When the dissociation of adsorbed HCOOH into adsorbed HCOO and H on CH2CHCH2-precovered Rh(111) (3.0 CH2CHCH2 per nm²) (supercell area of 1.01 nm²) is calculated with RPBE//rev-vdW-DF2 (remark: any barrier to entering the layer is left out), the transition-state level on the energy profile, with the gas-phase reactant as zero is 0.62 eV. We ran rev-vdW-DF2 on (CH3)2NNH2(ads) → CH3N(CH2)NH2(ads) + H(ads) on Ir(111) with 1.9 nm⁻² of preadsorbed hexafluoroacetylacetonate (1.61 nm² cell, hfac: hexafluoroacetylacetonate) (remark: this method missed its lab check on clean surfaces' barriers; any barrier to entering the layer is left out) and found that its transition-state level on the energy profile, with the gas-phase reactant as zero is -1.38 eV. We ran RPBE//rev-vdW-DF2 on Ru(acac)2(CO)2(ads) → Ru(CH3C(O)CHC(CH2)O)(acac)(CO)2(ads) + H(ads) on B-precovered Ru(0001) (23.9 B/nm²) (1.59 nm² cell, acac: acetylacetonate) (remark: the surface itself rearranges; the search may have missed a lower arrangement of the layer) and found that its transition-state level on the energy profile, with the gas-phase reactant as zero is 1.64 eV and its ΔETS relative to the clean surface (gas-phase reference for both) is 1.06 eV. When Si2H6(ads) → SiH3SiH2(ads) + H(ads) on Mo(110) at a F precoverage of 7.1 nm⁻² (supercell area of 1.12 nm²) is calculated with optB88-vdW//rev-vdW-DF2 (remark: the same calculation in rev-vdW-DF2 missed its lab check on clean surfaces' barriers; the layer rearranges into a higher form than its reference, and a lower one may exist), the transition-state level on the energy profile, with the gas-phase reactant as zero is -2.95 eV.